Within DFT-PBEsol, La$_{2}$YSb$_{2}$ (1 0 0) (P4/mbm) (film thickness 12.5 Å) is found to have a near-Fermi-level density of states (DOS, window half-width ≈ 0.2 eV) of 1.255 states/eV per atom.
Within DFT-r2SCAN, RuNiSi (P3m1) is found to have a formation enthalpy of -0.43 eV atom⁻¹.
WRh$_{3}$ (I4/mmm) was studied in SOGGA, where its near-Fermi-level density of states (DOS, window half-width ≈ 0.2 eV) equals 0.725 states/eV per atom.
Within DFT-PBEsol, neutral Ni$_{\mathrm{Mn}}$ (next to 4 Co and 4 Ni) in Mn$_{4}$Co$_{3}$Ni (P4/mmm) (32-atom cell, μ$_{i}$ = μ$_{i}$(pure element)) is found to have a formation enthalpy of 0.21 eV.
Na$_{\mathrm{Rb}}$ in RbAuC$_{2}$ (P4/mmm) (sublattice concentration 1/8) was studied in PET-OMat-S (machine-learned potential), where its substitution energy equals 0.53 eV.
Within DFT-PBEsol, YRuSi (0 1 0) (Pnma) (film thickness 6.4 Å) is found to have a theoretical VBM–CBM gap of 0.00 eV.
V$_{2}$ZnN (P6$_{3}$/mmc) was studied in r2SCAN+rVV10, where its theoretical VBM–CBM gap equals 0.00 eV.
Within DFT-HSE06, AgFeZr2F11 (C2/m) (remark: doubtful) is found to have a theoretical widest gap in the density of states around E$_{F}$ of 3.942 eV.
Within DFT (LDA), a neutral In vacancy (3-fold site) in InAlO3 (R3) (40-atom cell, from the pure elements) (remark: doubtful: it includes the strain energy of another functional's geometry) is found to have a formation enthalpy of 7.99 eV.
Within DFT (LDA), Ga$_{\mathrm{Pb}}$ in Ca$_{5}$Pb$_{3}$ (P6$_{3}$/mcm) (sublattice concentration 1/12) is found to have a substitution energy of 0.82 eV.
Cu$_{2}$CdIn$_{2}$Se$_{5}$ (0 1 0) (Cm) (film thickness 6.2 Å) was studied in HSE12, where its ionisation energy equals 5.09 eV.
Within r2SCAN+rVV10, a neutral Ga vacancy in GaN (P42/mnm) (32-atom cell, Ga-rich) is found to have a formation enthalpy of 7.50 eV.
Within rev-vdW-DF2, Hf$_{6}$In$_{2}$N (10-10) (P-3m1) (film thickness 10.8 Å) is found to have an E$_{vac}$ − E$_{F}$ of 4.39 eV.
Within MACE-MPA-0 (machine-learned potential), neutral V$_{\mathrm{S}}$ (next to 2 Ba and 4 Sr) in ordered Ba$_{0.25}$Sr$_{0.75}$S (Cmmm) (48-atom cell, μ$_{i}$ = μ$_{i}$(pure element)) is found to have a formation enthalpy of 4.39 eV.
Within optPBE-vdW, Zr substituting for Hf in Hf2TiTaN (P4/mmm) (1 in 12) (remark: doubtful: it includes the strain energy of another functional's geometry) is found to have a substitution energy of 0.04 eV.
The (010) surface of Mg2CuNiGe2 (Ibam) (6.2 Å film) was studied in OFR2 (remark: doubtful: it includes the strain energy of another functional's geometry), where its surface energy per unit area equals 0.92 J/m².
KAuS$_{3}$ (0 0 1) (C2/c) (film thickness 13.8 Å) was studied in HISS, where its theoretical VBM–CBM gap equals 3.32 eV.
Within DFT-HSE06, RbAuBr$_{4}$ (0 0 1) (P2$_{1}$/c) (film thickness 8.7 Å) is found to have a theoretical smallest direct gap of 2.603 eV.
AgInGa$_{4}$Te$_{8}$ (C2) was studied in mBEEF (remark: doubtful: it includes the strain energy of another functional's geometry), where its formation enthalpy equals -0.37 eV atom⁻¹.
Zr$_{5}$Al$_{3}$ (1 0 1) (I4/mcm) (film thickness 12.0 Å) was studied in MS-PBEl (remark: doubtful: it includes the strain energy of another functional's geometry), where its surface energy per unit area equals 1.71 J/m².
A 2D sheet of Pb$_{2}$HgO$_{2}$Cl$_{2}$ (C2/m) (N = 2 layers) was studied in GAM, where its theoretical VBM–CBM gap equals 2.72 eV.
Ta$_{2}$RhCo (Pmmm) was studied in DFT (LDA), where its near-Fermi-level density of states (DOS, window half-width ≈ 0.4 eV) equals 0.910 states/eV per atom.
Within DFT-HSE06, neutral N$_{\mathrm{i}}$ in Au$_{4}$InP$_{10}$ (R3m) (30-atom supercell) is found to have a near-Fermi-level density of states (DOS, window half-width ≈ 0.4 eV) of 0.185 states/eV per atom.
InSb (1 0 0) (P4$_{2}$/mnm) (film thickness 11.9 Å) was studied in DFT-PBEsol, where its theoretical smallest direct gap equals 0.384 eV. In experiments on bulk InSb (sphalerite, F-43m), the band gap is 0.18 eV (at Γ).
TaAu$_{5}$ (Amm2) was studied in HISS, where its near-Fermi-level density of states (DOS, window half-width ≈ 0.4 eV) equals 0.390 states/eV per atom.
CdZn2Se3 (Cc) was studied in MACE-MPA-0+D3(BJ) (machine-learned potential), where its average volume per atom equals 24.6 Å3/atom.
ordered Cs$_{0.25}$Rb$_{0.75}$F$_{2}$ (Immm) was studied in BEEF-vdW (remark: doubtful: the average over energy may be far from the value at the Fermi level itself, and can even change the other way), where its near-Fermi-level density of states (DOS, window half-width ≈ 0.4 eV) equals 0.812 states/eV per atom.
Neutral V$_{\mathrm{S}}$ in HfPt$_{4}$S$_{2}$Se$_{8}$ (P-3m1) (45-atom cell, μ$_{i}$ = μ$_{i}$(pure element)) was studied in rVV10, where its formation enthalpy equals 1.85 eV.
Within DFT-r2SCAN, neutral V$_{\mathrm{Ga}}$ (site 4 of 5) in Sr$_{2}$MgGa$_{7}$ (P-4m2) (30-atom supercell) is found to have a near-Fermi-level density of states (DOS, window half-width ≈ 0.4 eV) of 0.302 states/eV per atom.
Within DFT-HSE06, Rb5AgAs2 (R-3m) is found to have a formation enthalpy of -0.35 eV atom⁻¹.
Within DFT-PBEsol, ScIn$_{2}$GaO$_{6}$ (R3) is found to have a formation enthalpy of -2.19 eV atom⁻¹.
Within rVV10, PdTeO$_{3}$ (P2$_{1}$/m) is found to have a lowest optical-branch frequency at the BZ center (negative for an imaginary mode) of 85.50 1/cm.